DFT results

Crystal  Space group  System  Theory  off-center displacement of O [Å]
Ir  Fm-3m  N-O pair (interstitial N and O off-centre on a vacant Ir site), 108-site supercell, 5.10 Å apart, sharing no host neighbours, N beside 4 Ir, O beside 3 Ir  DFT (r2SCAN)  1.11